First-principles data

SnGeZrF8 (Cm)
functional: r2SCAN0
remark: doubtful: it includes the strain energy of another functional's geometry
energy of mixing from Ge2ZrF8 and Sn2ZrF8 in the C2/m structure: -3.302 meV/atom